Al4C2Si (R3m); PET-MAD-S 1.6 (machine-learned potential); elastic constant C44: 17.73 GPa
ScCu2AlO4 (P-3m1); SevenNet-l3i5 (machine-learned potential); elastic constant C44: 25.36 GPa; Poisson's ratio (Hill average): 0.346; longitudinal speed of sound in a polycrystal: 6.769 km/s; transverse speed of sound in a polycrystal: 3.284 km/s; elastic Debye temperature: 485.0 K
Sn2Pb3Ge5 (I-4m2); MACE-MPA-0 (machine-learned potential); elastic constant C44: 17.63 GPa; Poisson's ratio (Hill average): 0.329; longitudinal speed of sound in a polycrystal: 2.847 km/s; transverse speed of sound in a polycrystal: 1.438 km/s; elastic Debye temperature: 153.4 K
Ga3PAs2 (I-4m2), on the lattice of In3PAs2; PET-OMAD-S (machine-learned potential); elastic constant C44: 33.61 GPa; Poisson's ratio (Hill average): 0.003; longitudinal speed of sound in a polycrystal: 3.923 km/s; transverse speed of sound in a polycrystal: 2.769 km/s; elastic Debye temperature: 297.1 K
WZ gallium monoarsenide; MACE-MPA-0 (machine-learned potential); elastic constant C44: 25.80 GPa; Poisson's ratio (Hill average): 0.292; Vickers hardness (empirical estimate): 4.795 GPa; longitudinal speed of sound in a polycrystal: 4.620 km/s; transverse speed of sound in a polycrystal: 2.503 km/s; elastic Debye temperature: 289.5 K; vs experiment: GaAs (F-43m): Poisson's ratio 0.24, longitudinal speed of sound 5.2 km/s (293 K), transverse speed of sound 3.35 km/s (300 K); GaAs (sphalerite, F-43m): Vickers hardness 7.5 GPa (50 g load); GaAs (zinc blende, F-43m): Debye temperature 360 K (calorimetric)
Hf2TiC2O (I4/mmm); SevenNet-0 (machine-learned potential); elastic constant C44: 97.65 GPa; Poisson's ratio (Hill average): 0.275; longitudinal speed of sound in a polycrystal: 6.112 km/s; transverse speed of sound in a polycrystal: 3.408 km/s; elastic Debye temperature: 499.1 K
MnFe2Co9 (P4/mmm); MACE-MPA-0 (machine-learned potential); elastic constant C44: 110.3 GPa
ErCoCuB2 (I-4m2); MACE-MPA-0 (machine-learned potential); elastic constant C44: 90.15 GPa; Poisson's ratio (Hill average): 0.261; longitudinal speed of sound in a polycrystal: 5.444 km/s; transverse speed of sound in a polycrystal: 3.095 km/s; elastic Debye temperature: 457.4 K